{"compound": "Mo", "space_group": "Im-3m", "system": "H_i–P_Mo defect pair, 108-site supercell, 3.63 Å apart, sharing 1 host neighbour, H beside 4 Mo", "method": "RPBE on rescaled r2SCAN geometries", "remark": "not checked against measurements", "binding energy (positive for attraction) [eV]": 0.022}
{"compound": "Ru", "space_group": "P63/mmc", "system": "H-O interstitial pair, 96-site supercell, 4.86 Å apart, sharing no host neighbours, H beside 6 Ru, O beside 4 Ru", "method": "r2SCAN", "remark": "not checked against measurements", "binding energy (positive for attraction) [eV]": -0.012}
{"compound": "Cu", "space_group": "Fm-3m", "system": "interstitial O paired with Ir substituting for Cu, 108-site supercell, 4.07 Å apart, sharing 1 host neighbour, O beside 6 Cu", "method": "PBEsol on rescaled r2SCAN geometries", "remark": "not checked against measurements", "binding energy (positive for attraction) [eV]": -0.010}
{"compound": "NiSi", "space_group": "Pnma", "system": "Pt-O pair (Pt on Ni's site and O off-centre on a vacant Ni site), MnP type structure, 96-site supercell, 3.40 Å apart, on lattice sites 4.18 Å apart, sharing 1 host neighbour, O beside 3 Si", "method": "r2SCAN", "remark": "not checked against measurements; may include binding to the vacancy beside O; the interaction reaches far, so further shells and periodic images may matter", "binding energy (positive for attraction) [eV]": 0.125}
{"compound": "Co", "space_group": "Fm-3m", "system": "C-N interstitial pair, 108-site supercell, 4.32 Å apart, sharing no host neighbours, C beside 6 Co, N beside 6 Co", "method": "PBEsol on rescaled r2SCAN geometries", "remark": "not checked against measurements", "binding energy (positive for attraction) [eV]": -0.051}